Computed values

A (30-1) slab of monoclinic Ti3Al7 (space group C2/m) was studied in DFT-r2SCAN, where its surface energy equals 1.77 J/m². The (10-10) surface of Ta6W (space group R-3) was studied in DFT-PBEsol, where its surface energy equals 2.94 J/m². A (11-20) slab of rhombohedral BaCO3 (space group R3m) was studied in DFT-r2SCAN, where its surface energy equals 0.52 J/m². Within DFT-r2SCAN, a (001) slab of tetragonal Sc5TlGa2 (space group I4/mcm) is found to have a surface energy of 1.33 J/m².